Calculated properties

With r2SCAN, we obtain for an atomically thin sheet of In<sub>3</sub>Al<sub>2</sub>GaSe<sub>4</sub>Te<sub>2</sub> a reciprocal of the direction-averaged inverse hole effective mass of 0.311 m₀ and a mixing energy relative to isostructural In<sub>3</sub>Ga<sub>3</sub>Se<sub>4</sub>Te<sub>2</sub> and In<sub>3</sub>Al<sub>3</sub>Se<sub>4</sub>Te<sub>2</sub> sheets of 3.351 meV/atom.
Calculations on a sheet of BiSb3Se2Te4 (Pm) (1 layer) with PBE+D3(BJ) yield a theoretical VBM–CBM gap of 0.70 eV.